Task: estimate the r²SCAN+rVV10 result for the reaction O-AlMe2* + H2 → O-AlHMe* + CH4 (co-reactant's ligand exchange; following O-H* + AlMe3 → O-AlMe2* + CH4; the grafted Al is bonded to one O and one OH of the surface) on SiO2(101) (α-cristobalite, 4.9 single silanols/nm²) (A_cell = 1.63 nm²).
Answer: highest occupied level of the slab (before the step, relative to vacuum) -6.67 eV, lowest unoccupied level of the slab (before the step, relative to vacuum) -1.56 eV and change in the cell's outward dipole (at the transition state, from the surface before the step) 0.25 e Å

Task: estimate the ωB97M-V//ωB97X-D3(BJ) result for gaseous Zr(vinyl)(NMe2)3 (name: tris(dimethylamido)(vinyl)zirconium).
Answer: N 2p share of the orbital emptied by vertical ionization 66 %, H 1s share of the orbital emptied by vertical ionization 18 %, C 2p share of the orbital emptied by vertical ionization 7 %, Zr 4d share of the orbital emptied by vertical ionization 6 % and root-mean-square radius of the orbital emptied by vertical ionization 1.8 Å

Task: estimate the DFT-r2SCAN result for an O atom (bonded to 3 Ga; 3.88 Å from the defect) at an O vacancy holding one H (charge +1; as H on metal; the missing O was bonded to 3 Ga; nearest metals Ga at 1.7 Å, Ga at 2.7 Å, Ga at 2.8 Å, Ga at 3.1 Å and Ga at 3.4 Å) in amorphous Ga-Zn mixed oxide with a molar Ga-to-Zn ratio of 5:1 (remark: not checked against measurements; a learned potential made the glass; without the cell's charged background, about 0.2 eV higher per unit of positive charge; with the core hole its sign may differ).
Answer: initial-state O 1s binding-energy shift (relative to its element's mean in the defect-free film) -0.06 eV and initial-state O 1s binding-energy shift (relative to the same atom without the defect) -0.14 eV

Task: estimate the r²SCAN+rVV10 result for the O_Te defect in ordered Mg0.75Cd0.25Te (P-43m) (chemically ordered alloy).
Answer: distance from the O atom to its nearest neighbour, Mg (charge +1) 1.93 Å and displacement of the O atom from the lattice site (charge +1) 0.59 Å

Task: estimate the ωB97M-V/SMD//B3LYP-D4 result for the reaction of aqueous OH⁻ with Si(SiH3)3-Br (a cluster model of Si after halogen etching) that breaks the Si-Br bond (1 further explicit water, etchant at 1 mol/L, direct path with no adduct) (remark: this method missed its lab check; no saddle was found, so a constrained structure stands in for it; with so few waters the separated reactants lie too high, so the etchant seems too reactive).
Answer: electronic energy of the transition state relative to the separated reactants (Si-O forms, Si-Br breaks and H transfer) -19.1 kJ/mol

Q: What does PBEsol on r²SCAN geometries give for Cd migration by the interstitial mechanism in TaB2 (P6/mmm) (remark: not checked against measurements)?
A: The migration barrier (within the (001) plane) is 2.56 eV, the upper bound on the migration barrier (in all three dimensions) is 4.67 eV, the solution energy at the highest saddle (against bulk Cd) is 13.93 eV, the energy of the true interstitial above the lowest form, where it takes a host atom's site is 2.63 eV and the migration barrier as a true interstitial, never resting on a host atom's site is 2.08 eV.

Task: estimate the r²SCAN+rVV10//rev-vdW-DF2 result for Si3H8* → SiH3SiH2SiH2* + H*, Ni/Si-terminated NiSi(111), 1.9 acac nm⁻² precoverage (1.54 nm² cell, acac: acetylacetonate) (remark: the same calculation in rev-vdW-DF2 missed its lab check on clean surfaces' barriers).
Answer: reverse activation barrier from the separately adsorbed products 1.71 eV and energy of the transition state relative to the gas-phase reactant -0.23 eV

Task: estimate the DFT-r2SCAN result for a Ga atom (bonded to 4 O; 3.22 Å from the defect) at interstitial H (charge +1; as a hydroxyl; nearest metals Ga at 2.3 Å, Ga at 2.5 Å, Ga at 2.6 Å, Ga at 3.0 Å and Ga at 3.2 Å) in amorphous In-Ga mixed oxide with a molar In-to-Ga ratio of 1:5 (remark: not checked against measurements; a learned potential made the glass; without the cell's charged background, about 0.2 eV higher per unit of positive charge; with the core hole its sign may differ).
Answer: initial-state Ga 1s binding-energy shift (relative to its element's mean in the defect-free film) -0.35 eV and initial-state Ga 1s binding-energy shift (relative to the same atom without the defect) 0.37 eV